Computed values

Cl8I3Sb in P-1, ε_[100] = +1%, uniaxial / HSE06@PBE / theoretical Eg (direct) 1.890 eV
CSi5Sn2 in Cmm2, under 2 GPa / PBEsol / V/N 20 Å³ per atom